## Pb2Cu(OH)4Cl2 in P4mm
DFT-PBEsol results
maximum hopping amplitude t_max of the frontier d bands: 0.079 eV
frontier d-level spread: 0.00 eV
bandwidth of the frontier d states: 0.80 eV
dimensionality of the strong-hopping network: 2

## CdCl2-type NiI2
DFT-PBEsol results
maximum hopping amplitude t_max of the frontier d bands: 0.089 eV
frontier d-level spread: 0.00 eV
frontier d-electron bandwidth W: 1.01 eV
dimensionality of the strong-hopping network: 3